Calculated properties

With transition-state theory on r2SCAN+rVV10, we obtain for the reaction MoCl5 → MoCl4* + Cl* at a full inhibitor layer of butylphosphonic acid (bound by BuPO3H2 → PC4H10O3* + ½ H2; 4.8 per nm²) on Pt (111), bare (in-plane cell area 1.67 nm², pressure of the gas 10 Pa) (remark: not checked against measurements; from a constrained structure, not a true saddle; the final products' energy is unknown; the inhibitors move aside, over an unknown barrier; the top may be a constrained point on the way into the layer; with estimated vibrations) a log10(r_net / s⁻¹) per site at 250 °C, competing reactions neglected of -14.3, a log10(r_net / s⁻¹) per site at 400 °C, competing reactions neglected of -11.3 and a log10(r_net / s⁻¹) per site at 550 °C, competing reactions neglected of -9.4.

With optB88-vdW//r2SCAN+rVV10, we obtain for the reaction C5H13O3Si* + H2O → C5H14O3Si + OH* at a full inhibitor layer of trimethoxy(propyl)silane (bound by Si(nPr)(OMe)3 + H* → SiC5H13O2* + CH4O; 1.8 per nm²) on TiN(111), with a full layer of O in the places of the next N, and H on one O in three (1.62 nm² cell) (remark: r2SCAN+rVV10 missed its lab check on layers' densities and losses; a higher saddle may lie on the way) a surface reaction barrier starting from the adsorbed state of 2.55 eV and a TS energy relative to separated reactants of 1.84 eV.

Calculations on H2 adsorbed on a full inhibitor layer of butyl(dimethylamino)dimethylsilane (bound by SiMe2(nBu)(NMe2) → SiC8H20N* + ½ H2; 1.3 per nm²) on Cu (111), bare (slab cell with a surface area of 1.48 nm²) with r2SCAN+rVV10 (remark: this method missed its lab check on layers' densities and losses) yield a molecular E_ads, negative for exothermic adsorption of -0.09 eV.

With transition-state theory on rev-vdW-DF2//r2SCAN+rVV10, we obtain for the reaction O-H* + HfCl4 → O-HfCl3* + HCl at a full inhibitor layer of 3-hexyne (bound by hexyne + H* → C6H11*; 2.8 per nm²) on wurtzite CoO(0001) with 5.7 bridging OH per nm² (a model of native cobalt oxide) (in-plane cell area 1.40 nm², pressure of the gas 10 Pa) (remark: not checked against measurements; from a constrained structure, not a true saddle; the true top may be higher; this method nearly closes the oxide's gap; with estimated vibrations) an Arrhenius activation energy of the reaction from the adsorbed state at 250 °C of 0.82 eV, a log10[k(250 °C)/s⁻¹] for the adsorbed precursor state reacting of 3.7 and a log10 of the reaction probability per surface collision at 250 °C of -10.8.

Calculations on the reaction MoCl5 → MoCl4* + Cl* at a full inhibitor layer of iodoethane (bound by EtI → C2H5* + I*; 2.6 per nm²), less one molecule per cell, on Mo (110), bare (in-plane cell area 1.54 nm², pressure of the gas 10 Pa) with transition-state theory on rev-vdW-DF2//r2SCAN+rVV10 (remark: not checked against measurements; an upper limit; its electronic state is in doubt; the inhibitors move aside, over an unknown barrier; with estimated vibrations) yield a log10(r_net / s⁻¹) per site at 250 °C, competing reactions neglected of 4.1, a log10(r_net / s⁻¹) per site at 400 °C, competing reactions neglected of 4.1 and a log10(r_net / s⁻¹) per site at 550 °C, competing reactions neglected of 4.0.

With r2SCAN+rVV10, we obtain for bis(ethylcyclopentadienyl)ruthenium adsorbed on a full inhibitor layer of (3-aminopropyl)triethoxysilane (bound by APTES + H* → SiC7H18NO2* + C2H6O; 0.7 per nm²) on methylated amorphous SiO2 with 2.8 Si-CH3/nm² and 1.4 OH/nm² (model of SiOCH) (slab cell with a surface area of 1.45 nm²) (remark: not checked against measurements; one patch of a glass that a learned potential made; the slab may have a lower form) a molecular E_ads, negative for exothermic adsorption of -0.81 eV.

With r2SCAN+rVV10, we obtain for the reaction [C6H6N]* + Si(OH)(OtBu)3 → OH* + [C6H6N]Si(OtBu)3* (Si(OH)(OtBu)3 = tris(tert-butoxy)(hydroxy)silane) at a full inhibitor layer of aniline (bound by aniline → C6H6N* + ½ H2; 2.7 per nm²) on W (110), bare (slab cell with a surface area of 1.48 nm²) (remark: an unconfirmed saddle) a reacting Si···N separation at the transition state of 2.10 Å, a reacting Si···O separation at the transition state of 1.73 Å, a reacting O···W separation at the transition state of 2.70 Å and a reacting N···W separation at the transition state of 3.45 Å.

With transition-state theory on rev-vdW-DF2//r2SCAN+rVV10, we obtain for the reaction CoCp2 → C10H9Co* + H* (by C-H scission; CoCp2 = bis(cyclopentadienyl)cobalt) at a full inhibitor layer of bis(dimethylamino)dimethylsilane (bound by SiMe2(NMe2)2 → SiC6H17N2* + ½ H2; 1.9 per nm²) on Ru (0001), bare (in-plane cell area 1.57 nm², pressure of the gas 10 Pa) (remark: not checked against measurements; assumes that the H is carried off; the inhibitors move aside, over an unknown barrier; with estimated vibrations) a log10(r_net / s⁻¹) per site at 150 °C, competing reactions neglected of -6.1, a log10(r_net / s⁻¹) per site at 250 °C, competing reactions neglected of -5.1 and a log10(r_net / s⁻¹) per site at 350 °C, competing reactions neglected of -4.4.

Calculations on the reaction [C6H5N]H* + HfCl4 → [C6H5N]HfCl3* + HCl at a full inhibitor layer of aniline (bound by aniline → C6H6N* + H*; 1.7 per nm²), less one molecule per cell, on pristine amorphous HfO2 (in-plane cell area 1.19 nm², pressure of the gas 10 Pa) with transition-state theory on r2SCAN+rVV10 (remark: not checked against measurements; from a constrained structure, not a true saddle; one patch of a glass that a learned potential made; the reference layer relaxed to a lower form; the true top may be higher; with estimated vibrations) yield an Arrhenius activation energy of the reaction from the adsorbed state at 250 °C of 1.87 eV, a log10(ν / s⁻¹) of the reaction out of the adsorbed state at 250 °C of 13.1, a log10[k(250 °C)/s⁻¹] for the adsorbed precursor state reacting of -4.9 and a log10 of the reaction probability per surface collision at 250 °C of 0.0.

With transition-state theory on rev-vdW-DF2//r2SCAN+rVV10, we obtain for the reaction Ru(EtCp)* + H2 → RuH(EtCp)* + H* (with that H on an atom that held the fragment) on Ru(EtCp)(dmpd)-exposed amorphous Al2O3 (7.2 OH·nm⁻²) carrying O-Ru(EtCp)* from reaction with O-H*, with Hdmpd released (in-plane cell area 1.11 nm², pressure of the gas 10 Pa) (remark: not checked against measurements; one patch of a glass that a learned potential made; the slab has a lower form) a log10 of the reverse rate constant in s⁻¹ at 250 °C of 10.1.

Calculations on the reaction MoCl5 → MoCl4* + Cl* at a full inhibitor layer of ethanol (bound by EtOH + OH* → C2H5O* + H2O; 3.4 per nm²) on amorphous WO3 with 4.1 OH per nm² (a model of tungsten's native oxide) (1.46 nm² cell) with r2SCAN+rVV10 (remark: one patch of a glass that a learned potential made) yield a Bader charge of the reacting W atom at the transition state of 2.99 e, a Bader charge of the reacting O atom at the transition state of -1.01 e, a Bader charge of the reacting Mo atom at the transition state of 2.21 e and a Bader charge of the reacting Cl atom at the transition state of -0.55 e.

With transition-state theory on ωB97M-V//r2SCAN+rVV10, we obtain for H2 adsorbed on Si(100)-(2×1), with one H on each dimer atom, carrying the product of Mo(PhEt)2 → Mo(PhEt)* + PhEt (with further changes of bonds) (in-plane cell area 1.18 nm², pressure of the gas 10 Pa) (remark: not checked against measurements; the precursor's own reaction is doubtful) a log₁₀ of the equilibrium fractional surface coverage of the undissociated molecule at 250 °C, reactions excluded of -7.8.